Calculated properties

Q: What does r2SCAN+U give for RbCoO2 (P41212)?
A: The V/N is 16.6 A^3/atom.

Q: What does DFT-r2SCAN give for Na$_5$CoO$_4$F$_2$ (No. 2)?
A: The ΔH$_f$ is -1.88 eV/atom.

Task: estimate the r2SCAN+U+rVV10 result for Cs$_2$MnPdCl$_6$ (No. 123).
Answer: ρ$_{calc}$ 4.15 g/cc and energy above the convex hull of competing phases 12 meV atom⁻¹

Task: estimate the DFT-HSE06 result for RbNaHfF6 (P4/nmm).
Answer: calculated electronic band gap 9.36 eV